SiO₂ (amorphous, ordinary density, from bond switching), one Ne atom, at one cell's bottleneck, in a ring of 7 Si and 7 O atoms, centred 2.41 Å from the nearest atom of the undisturbed glass, closest contact Ne to O 2.49 Å / PBE0-D3(BJ) on r²SCAN+rVV10 geometries (remark: the same calculation in r2SCAN+rVV10 missed its lab check on average over such films; the glass is a bond-switching model) / permeation energy barrier ΔE_perm (top of the easiest pathway through the glass, with the free gas as zero): 0.22 eV / bottleneck energy of the easiest diffusion path through the glass, relative to the most stable site: 0.32 eV
amorphous SiOCN with 11% H (modelled as Si40O40N18C10H14), one NH3 molecule, at one cell's bottleneck, in a ring of 8 Si, 2 C, 1 N and 5 O atoms, centred 2.22 Å from the nearest atom of the undisturbed glass, closest contact H to N 1.91 Å / PBE0-D3(BJ) on r²SCAN+rVV10 geometries (remark: not checked against measurements; the glass is a bond-switching model) / permeation energy barrier ΔE_perm (top of the easiest pathway through the glass, with the free gas as zero): 0.37 eV / bottleneck energy of the easiest diffusion path through the glass, relative to the most stable site: 1.27 eV
a-Si:H supercell of composition H₁₂Si₁₀₈ (hydrogen atomic fraction 10%), one H2 molecule, at one cell's bottleneck, centred 2.23 Å from the nearest atom of the undisturbed glass, closest contact H to Si 2.25 Å / r²SCAN on r²SCAN+rVV10 geometries (remark: not checked against measurements; a learned potential made the glass; for the intact gas, which may also react with the glass; the gas only turns or shifts at the saddle; the barrier is only a lower bound for its path) / permeation energy barrier ΔE_perm (top of the easiest pathway through the glass, with the free gas as zero): 1.51 eV / bottleneck energy of the easiest diffusion path through the glass, relative to the most stable site: 1.25 eV
non-crystalline Si₄O₅N₂, one HF molecule, at one cell's bottleneck, in a ring of 8 Si, 1 N and 7 O atoms, centred 2.34 Å from the nearest atom of the undisturbed glass, closest contact H to O 1.80 Å / r²SCAN+rVV10 (remark: not checked against measurements; a learned potential made the glass; for the intact gas, which may also react with the glass; one of the path's saddles is unconfirmed, so the barrier may be too low; the top is approximate, as no saddle converged) / permeation energy barrier ΔE_perm (top of the easiest pathway through the glass, with the free gas as zero): -0.04 eV / bottleneck energy of the easiest diffusion path through the glass, relative to the most stable site: 0.56 eV / change in the permeation barrier due to zero-point motion: 0.07 eV
porous carbon-doped oxide (SiCOH) with a methyl-to-silicon ratio of 2:3 (Si₂₇C₁₈O₄₅H₅₄ supercell), one Ar atom, at one cell's bottleneck, centred 2.94 Å from the nearest atom of the undisturbed glass, closest contact Ar to H 2.98 Å / r²SCAN+rVV10 (remark: not checked against measurements; the glass is a bond-switching model) / permeation energy barrier ΔE_perm (top of the easiest pathway through the glass, with the free gas as zero): -0.12 eV / bottleneck energy of the easiest diffusion path through the glass, relative to the most stable site: 0.08 eV / change in the permeation barrier due to zero-point motion: 0.00 eV
organosilicate glass (SiCOH) with one methyl group to each Si (modelled as Si22C22O33H66), one H2 molecule, at one cell's bottleneck, centred 1.28 Å from the nearest atom of the undisturbed glass, closest contact H to H 2.20 Å / r²SCAN+rVV10 (remark: not checked against measurements; the glass is a bond-switching model) / permeation energy barrier ΔE_perm (top of the easiest pathway through the glass, with the free gas as zero): 0.17 eV / bottleneck energy of the easiest diffusion path through the glass, relative to the most stable site: 0.27 eV / change in the permeation barrier due to zero-point motion: 0.08 eV
hydrogenated a-SiCN containing 21 atom % H (Si₄₆N₃₂C₂₆H₂₈ supercell), one triplet O2 molecule / PBE0-D3(BJ) on r²SCAN+rVV10 geometries (remark: not checked against measurements; the glass is a bond-switching model; the search can miss sites where the gas takes an electron or reacts; for the intact gas, which may also react with the glass; may be too low, as a cell with no path isn't counted; in some cells another electronic state may be lower) / overall permeation barrier along the optimal minimum-energy path (MEP) through the glass, referenced to the isolated gas species (3-cell median): 1.29 eV / median diffusion activation energy ED (3 cells, maximum along the most favourable pathway through the glass, measured from the most stable site): 1.53 eV
borophosphosilicate glass (BPSG) with 3 B and 2 P atoms per 14 Si atoms (Si₂₈B₆P₄O₇₅ cell), one NO molecule / rev-vdW-DF2 on r²SCAN+rVV10 geometries (remark: not checked against measurements; the glass is a bond-switching model; the search can miss sites where the gas takes an electron or reacts) / overall permeation barrier along the optimal minimum-energy path (MEP) through the glass, referenced to the isolated gas species (5-cell median): 0.60 eV / median diffusion activation energy ED (5 cells, maximum along the most favourable pathway through the glass, measured from the most stable site): 0.90 eV
non-crystalline HfSiO₄, one H2O molecule, at one cell's bottleneck, centred 1.93 Å from the nearest atom of the undisturbed glass, closest contact H to O 1.71 Å / r²SCAN+rVV10 (remark: not checked against measurements; a learned potential made the glass; for the intact gas, which may also react with the glass; the gas only turns or shifts at the saddle; the barrier is only a lower bound for its path) / permeation energy barrier ΔE_perm (top of the easiest pathway through the glass, with the free gas as zero): 0.64 eV / bottleneck energy of the easiest diffusion path through the glass, relative to the most stable site: 2.44 eV / change in the permeation barrier due to zero-point motion: 0.13 eV
amorphous Si2N2O, one Ar atom, at one cell's bottleneck, in a ring of 5 Si, 4 N and 1 O atoms, centred 1.82 Å from the nearest atom of the undisturbed glass, closest contact Ar to O 2.37 Å / PBE0-D3(BJ) on r²SCAN+rVV10 geometries (remark: not checked against measurements; a learned potential made the glass) / permeation energy barrier ΔE_perm (top of the easiest pathway through the glass, with the free gas as zero): 5.39 eV / bottleneck energy of the easiest diffusion path through the glass, relative to the most stable site: 5.23 eV
hydrogenated a-SiCN containing 39 atom % H (Si₃₆N₂₂C₂₈H₅₄ supercell), one CO molecule, at one cell's bottleneck, centred 2 Å from the nearest atom of the undisturbed glass, closest contact C to H 2.14 Å / r²SCAN+rVV10 (remark: not checked against measurements; the glass is a bond-switching model; for the intact gas, which may also react with the glass) / permeation energy barrier ΔE_perm (top of the easiest pathway through the glass, with the free gas as zero): 0.32 eV / bottleneck energy of the easiest diffusion path through the glass, relative to the most stable site: 0.54 eV / change in the permeation barrier due to zero-point motion: 0.04 eV
hydrogenated amorphous silicon carbide (SiC:H) with 42% H (modelled as Si40C44H60), one HF molecule, at one cell's bottleneck, centred 1.13 Å from the nearest atom of the undisturbed glass, closest contact H to H 1.68 Å / r²SCAN+rVV10 (remark: not checked against measurements; the glass is a bond-switching model) / permeation energy barrier ΔE_perm (top of the easiest pathway through the glass, with the free gas as zero): 0.67 eV / bottleneck energy of the easiest diffusion path through the glass, relative to the most stable site: 1.20 eV / change in the permeation barrier due to zero-point motion: 0.06 eV